| Crystal | Symmetry | System | Functional | Remark | Result |
|---|---|---|---|---|---|
| tetragonal Hf-Mn-Rh compound Hf$_{5}$MnRh$_{4}$ | #123 | (110) face, 9.0 Å thick | DFT (PBEsol) | doubtful | near-Fermi-level density of states (DOS, window half-width ≈ 0.2 eV) 0.717 states/eV per atom |
| cubic ytterbium boride YbB$_{12}$ | #225 | (001) face, 3.7 Å thick | r2SCAN meta-GGA | - | surface energy σ 3.76 J m⁻² |
| Ca2Br3Cl | Pm | Cu substituting for Ca (next to 5 Br and 1 Cl), 1 in 8 | MACE-MPA-0 (machine-learned potential) | - | ΔE$_{sub}$ 5.65 eV |
| rhombohedral hafnium gallium nitride Hf$_{5}$Ga$_{2}$N$_{3}$ | #166 | neutral Hf$_{\mathrm{i}}$ center, 40-atom supercell, elemental reference states | DFT (PBEsol) | - | formation energy E$_{f}$ 2.38 eV |
| tetragonal Pt-Cu compound Pt$_{4}$Cu$_{5}$ | #139 | (001) face, 5.7 Å thick | WC | - | near-Fermi-level density of states (DOS, window half-width ≈ 0.2 eV) 0.962 states/eV per atom |
| Au2CuSn | R3m | Pt substituting for Au (10-fold site), 1 in 16 | r2SCAN+SOC | - | near-Fermi-level density of states (DOS, window half-width ≈ 0.4 eV) 0.339 states/eV per atom |
| Pd3Cu2In | Cmmm | (010) surface, 12.3 Å film | DFT (PBEsol) | - | surface energy σ 1.41 J m⁻² |
| strontium yttrium gold selenide SrYAuSe$_{3}$ | - | (010)-oriented slab, about 8 Å thick, orientation given in the ordered crystal's axes, with sulfur in place of the outermost selenium | HISS+SOC | - | valence band maximum below the vacuum level 6.35 eV |
| Sc3NO3 | P21/m | (010) surface, 6.3 Å film | HLE16 | - | electron affinity 3.42 eV |
| trigonal rubidium magnesium chromium fluoride RbMgCrF$_{6}$ | #149 | (11$\bar{2}$0) face, 10.5 Å thick | r2SCAN+rVV10 | doubtful: it includes the strain energy of another functional's geometry | surface energy σ 0.79 J m⁻² |
| monoclinic Ba$_{2}$CN$_{2}$I$_{2}$ | #12 | (010) face, 9.5 Å thick | HISS | - | electron affinity 1.46 eV |
| LaScBi2O6 | R3, rhombohedral | tin atom occupying a bismuth lattice site (Sn_Bi) (site 2 of 2), on 1 of 6 sublattice sites | r2SCAN+D3(BJ)-ATM | - | ΔE$_{sub}$ -0.22 eV |
| tetragonal Ti-W-Al compound Ti$_{2}$WAl | #123 | (110) face, 6.8 Å thick | rMS-RPBEl | - | near-Fermi-level density of states (DOS, window half-width ≈ 0.2 eV) 1.191 states/eV per atom |
| trigonal Sr-Pd-Zn compound Sr$_{6}$PdZn | #163 | Ag$_{\mathrm{Pd}}$ center, 1 in every 4 substituted | r2SCAN meta-GGA | - | near-Fermi-level density of states (DOS, window half-width ≈ 0.4 eV) 0.915 states/eV per atom |
| monoclinic Cd$_{3}$MgS$_{2}$Se$_{2}$ | #12 | - | DFT (PBEsol) | - | V/N 20.6 Å^3/atom |
| RhCoPt2 | R-3m | (11-20) surface, 5.4 Å film | HSEsol | doubtful | WF 5.01 eV |
| monoclinic NaCuHgGeS$_{4}$ | #5 | - | PET-MAD-S 1.6 (machine-learned potential) | - | V/N 22.3 Å^3/atom |
| alpha-TeO$_{2}$ | - | Cu$_{\mathrm{Te}}$ center, 1 in every 16 substituted | PBEsol+U | doubtful: the moment doesn't fit the electron count, so bands are partly filled on this k-mesh | net μ$_{spin}$ per cell 0.833 μ_B; largest atomic spin magnetic moment 0.101 μ_B |
| Ruddlesden–Popper Sr$_{3}$Ti$_{2}$O$_{7}$ | #139 | K$_{\mathrm{Sr}}$ center (12-fold site), 1 in every 6 substituted | r2SCAN meta-GGA | - | net μ$_{spin}$ per cell 0.998 μ_B; largest atomic spin magnetic moment 0.184 μ_B |
| tetragonal Mg-Mo-Pt compound MgMoPt$_{6}$ | #123 | neutral Mo$_{\mathrm{Pt}}$ center (next to 4 Mg and 8 Pt), 32 atoms/cell | DFT-LDA | - | near-Fermi-level density of states (DOS, window half-width ≈ 0.4 eV) 0.787 states/eV per atom |
| cubic yttrium titanium fluoride YTiF$_{6}$ | #225 | (001) face, 4.1 Å thick | r2SCAN meta-GGA | - | largest atomic spin magnetic moment 0.736 μ_B |
| tetragonal cobalt gallium selenide Co$_{4}$GaSe$_{8}$ | #119 | Te$_{\mathrm{Se}}$ center (4-fold site), 1 in every 16 substituted | r2SCAN+rVV10 | - | near-Fermi-level density of states (DOS, window half-width ≈ 0.4 eV) 0.472 states/eV per atom |
| La3Zn8In3 | C2/m | Cd substituting for In (8-fold site), 1 in 6 | DFT (PBEsol) | - | near-Fermi-level density of states (DOS, window half-width ≈ 0.4 eV) 0.531 states/eV per atom |
| cubic rubidium niobium chloride Rb$_{2}$NbCl$_{6}$ | #225 | S$_{\mathrm{Cl}}$ center, 1 in every 24 substituted | r2SCAN+SOC | - | ΔE$_{sub}$ 0.60 eV |